DFT results

Crystal & Space group & Case & Functional & Electronic density of states near the Fermi level (within about 0.2 eV) [states/eV per atom] \\
\hline
Pd$_6$SbTe$_2$ & I4mm & at 2.5 GPa & r2SCAN & 0.497 \\